Computed values

Calculations on the gas-phase reaction V(NtBu)(NEt2)3 → V(NtBu)(NEt2)2 + NEt2 with a collision-limit estimate on ωB97M(2)//PBE0-D3(BJ) (remark: not checked against measurements; far from the other functionals) yield a log10 k$_{∞}$ (s⁻¹), upper bound, 200 °C of -13.7, a log10 k$_{∞}$ (s⁻¹), upper bound, 300 °C of -7.5 and a log10 k$_{∞}$ (s⁻¹), upper bound, 400 °C of -3.2.

With ωB97M(2)//PBE0-D3(BJ), we obtain for the gas-phase reaction Cu(acac)(C2Me2) → Cu(acac) + butyne (C2Me2: 2-butyne, acac: acetylacetonato, butyne: 2-butyne) (remark: this method missed its lab check) a bond-breaking enthalpy at 298 K of 171.5 kJ mol⁻¹.

With rev-vdW-DF2, we obtain for the elementary step Mo(CH$_{3}$)Cl$_{3}$* + H* → MoCl$_{3}$* + CH$_{4}$* on Mo(110) (remark: this method missed its lab check; a bond is so stretched that an adsorbate may be little more than its pieces; probably too high; only an estimate, as no saddle converged; further bonds break past the saddle) an activation barrier with respect to the separately adsorbed reactants of 1.17 eV.

With HSE, we obtain for an O vacancy holding two H in amorphous InGaZnO4 (remark: a learned potential made the glass; not checked against measurements) a σ over sites of the lowest single-hop ΔE‡ for 2 M–H → M–H + OH at q = 0 of 0.34 eV and a site-to-site standard deviation of the lowest H hopping barrier, metal-to-metal hops, q = 0 of 0.47 eV.

Calculations on substitutional copper (CuSi) in diamond cubic silicon (total magnetic moment 1 μB for q = 0 and 0 μB for q = -1) with DD-r2SCAN (remark: the spin is unsure) yield an offset ΔQ of the potential energy curve minima for charge states 0 and -1 of 2.74 amu^½ Å and a maximum atomic displacement between charge states 0 and -1 of 0.17 Å.

With DFT-LDA, we obtain for Sm-doped polar orthorhombic HfO$_{2}$ (Pca2₁) with Sm on 18.8% of cation sites and charge-compensating vacancies on 4.69% of O sites (unstressed, disorder represented by a single Hf$_{26}$Sm$_{6}$O$_{61}$ quasirandom cell) (remark: the polar phase is strongly distorted) a mean static k value at fixed strain of 24.7, a static k value along the long a-axis at fixed strain of 21.5, a static dielectric tensor component ε$_{22}$ at constant strain of 24.0 and a static dielectric constant along the polar c axis at fixed strain of 28.8.

With HSE, we obtain for aluminum- and yttrium-doped Pca2_1 ZrO$_{2}$ with the two dopants on 3.12% and 3.12% of the cation sites respectively and 1.56% of the O sites vacant for charge compensation (unstressed, disorder represented by a single Zr$_{30}$AlYO$_{63}$ quasirandom cell) a mean static k value at fixed strain of 25.2, a static k value along the long a-axis at fixed strain of 20.3, a static dielectric tensor component ε$_{22}$ at constant strain of 26.8 and a static dielectric constant along the polar c axis at fixed strain of 28.6.

Calculations on Br2 adsorbed on bare C54-TiSi2(001) (coverage 0.64 per nm², reacted: split into 2 × Br (on Ti), 1 Br-Br bond opened) with r2SCAN+rVV10 (remark: the thin slab distorts; the surface is metastable, as it has a lower form) yield a dispersion component of the adsorption energy from the nonlocal correlation functional of -0.26 eV.

Calculations on t-phase HfO$_{2}$ (space group P42/nmc) with 6.25 cation% Ti (epitaxially strained to the (111) plane of the polar phase at -2% biaxial strain, in its own lowest-energy orientation, single Hf$_{30}$Ti$_{2}$O$_{64}$ SQS) with r2SCAN+rVV10 (remark: the tetragonal cell is distorted, and is tetragonal only on average) yield a density of 9.963 g/cm3 and an effective polar phonon frequency of 286 cm^-1.

With r2SCAN+rVV10, we obtain for an inhibitor layer of butanethiol (bound by BuSH → C4H9S* + ½ H2) on clean Ru(0001) (1.57 nm² of surface per supercell) (remark: this method missed its lab check on layers' densities and losses) a reaction energy per additional molecule on increasing the coverage from 4.4 to 5.1 nm⁻² of -1.85 eV, a reaction energy per additional molecule on increasing the coverage from 5.1 to 5.7 nm⁻² of -1.70 eV and a reaction energy per additional molecule on increasing the coverage from 5.7 to 6.3 nm⁻² of -0.46 eV.

With RPBE//rev-vdW-DF2, we obtain for H$_{2}$ adsorbed on the W(110) surface (remark: the same calculation in rev-vdW-DF2 missed its lab check on binding energies) a harmonic free energy of adsorption at 10 Pa and 200 °C of 0.70 eV, a harmonic free energy of adsorption at 10 Pa and 300 °C of 0.90 eV and a harmonic free energy of adsorption at 10 Pa and 400 °C of 1.09 eV.

Calculations on Sn substitution for Si at the (112)[1$\bar{1}$0] symmetric tilt GB in C11b-type MoSi$_{2}$ (area per solute atom of 0.82 nm²) with RPBE (remark: not checked against measurements; the solute relaxes over 1 Å off that site) yield an E$_{seg}$,min (from a substitutional site in bulk MoSi$_{2}$, negative if bound) of -0.87 eV.